First-principles data

3-layer stack of BN in Ab Ca Ac stacking, site letters run upward through the stack, cations lowercase and anions uppercase; DFT (LDA) (remark: not checked against measurements); mean electrostatic potential at layer 2's atoms minus layer 1's (from the bottom): -129.2 mV; mean electrostatic potential at layer 3's atoms minus layer 2's (from the bottom): -19.8 mV
a 5-layer stack of WSe2 in AbA CaC BcB CbC BaB stacking, sites lettered from the bottom, anions in capitals; r²SCAN+rVV10 (remark: not checked against measurements); mean electrostatic potential at layer 2's atoms minus layer 1's (from the bottom): 54.6 mV; electron transfer upward from layer 1 to layer 2: -1.49 ×10¹² cm⁻²; mean electrostatic potential at layer 3's atoms minus layer 2's (from the bottom): 48.4 mV; electron transfer upward from layer 2 to layer 3: -1.45 ×10¹² cm⁻²; mean electrostatic potential at layer 4's atoms minus layer 3's (from the bottom): -0.2 mV; electron transfer upward from layer 3 to layer 4: 0.01 ×10¹² cm⁻²
a 5-layer stack of MoS2 in AbA BcB CaC AbA CaC stacking, sites lettered from the bottom, anions in capitals; optB86b-vdW (remark: not checked against measurements); mean electrostatic potential at layer 2's atoms minus layer 1's (from the bottom): -50.4 mV; mean electrostatic potential at layer 3's atoms minus layer 2's (from the bottom): -59.5 mV; mean electrostatic potential at layer 4's atoms minus layer 3's (from the bottom): -58.0 mV; mean electrostatic potential at layer 5's atoms minus layer 4's (from the bottom): 48.7 mV
a 5-layer stack of WS2 in AbA BcB CaC AcA BaB stacking, sites lettered from the bottom, anions in capitals; HSE06 on r²SCAN+rVV10 geometries (remark: not checked against measurements); mean electrostatic potential at layer 2's atoms minus layer 1's (from the bottom): -41.9 mV; mean electrostatic potential at layer 3's atoms minus layer 2's (from the bottom): -49.7 mV; mean electrostatic potential at layer 4's atoms minus layer 3's (from the bottom): -0.2 mV; mean electrostatic potential at layer 5's atoms minus layer 4's (from the bottom): 42.1 mV